Calculated properties

AlCu₂BS₄ (#82) by r2SCAN meta-GGA -> mean static permittivity 8.5, mean polar phonon 58 meV, mean phonon 37 meV